DFT results

ordered Sn0.5GeSi1.5N4 (No. 160), Bi replacing Ge (BiGe) (4-fold site), substitution level 1/4 by HSE06 => calculated widest gap near the Fermi level 0.667 eV, calculated gap between filled and empty levels 0.000 eV
GaIn2AsSb2 (No. 119), neutral Sb-site vacancy (VSb), 30-atom supercell, referenced to the pure elements by r2SCAN (remark: doubtful) => formation energy 2.54 eV
Ag2S3 (No. 43), (0 1 0) surface, slab thickness = 12.3 Å by PBEsol+D3 => calculated smallest direct gap 1.402 eV
Fe2CoPt9 (P4/mmm) by BEEF-vdW (remark: not the ground state) => density of states within about 0.4 eV of the Fermi level 1.116 states/eV per atom, spin polarisation near the Fermi level -39.22 %, largest spin moment on one atom 3.215 μB
Na2TaVSe4 (P-6m2), (11-20) surface, 3.5 Å film by HISS => magnetic moment 0.25 μB per atom
AlAg5, (10-10)-oriented slab, ~9 Å slab cut parallel to {11-20} of the hexagonal parent structure, with Au occupying the outermost Ag sites by PBEsol => work function 4.98 eV
Sc3GaO (P63/mmc) by r2SCAN => density of states within about 0.2 eV of the Fermi level 1.003 states/eV per atom
SnGe3Si3 (No. 8), Al replacing Si (AlSi) (site 5 of 6), substitution level 1/18 by r2SCAN => lattice constant a 6.980 Å, lattice constant b 4.029 Å, lattice constant c 23.20 Å, mean distance from the doped site to its 4 nearest neighbours 2.479 Å, change in volume per atom 0.286 %
Bi2SeO6 (Ccce), (110) surface, 5.3 Å film by PBEsol => ionization energy 6.37 eV
Zr4Nb2C3N3 (C2/m), Hf substituting for Zr, 1 in 12 by HSE03 => density of states within about 0.4 eV of the Fermi level 0.221 states/eV per atom
SnAuNiSb (No. 156), (11-20) surface, slab thickness = 6.2 Å by OFR2 (remark: doubtful: it includes the strain energy of another functional's geometry) => surface energy 0.95 J/m²
Sn3Ag5Pd4 (No. 156), Cd replacing Ag (CdAg) (site 2 of 5), substitution level 1/20 by HSE06 => density of states within about 0.4 eV of the Fermi level 0.301 states/eV per atom
Ca2Ru2O7 (I41/amd), Gd substituting for Ca, 1 in 8 by PBEsol => lattice constant a 7.167 Å, lattice constant c 10.13 Å, mean distance from the doped site to its 2 nearest neighbours 2.173 Å, change in volume per atom 0.180 %
RhMg2 (No. 12) by PBEsol => volume 16.8 Å³ per atom
Rh4TiLa2Si3 (No. 21), Pb replacing Si (PbSi) (4-fold site), substitution level 1/9 by PET-MAD-S 1.6 (machine-learned potential) => substitution energy 1.65 eV
Mg4IrCu2 (R-3m) by PBEsol => volume 16.6 Å³ per atom